compound & case & method & remark & ¹⁷O C_Q [MHz] \\
\hline
non-crystalline In-Ga oxide of metal composition In:Ga = 1:2 & O atom (bonded to 1 In and 2 Ga at 1.85 to 2.06 Å), quenched sample no. 3, free of defects & r2SCAN with semicore states & such values missed their lab check; a learned potential made the glass & 5.29 \\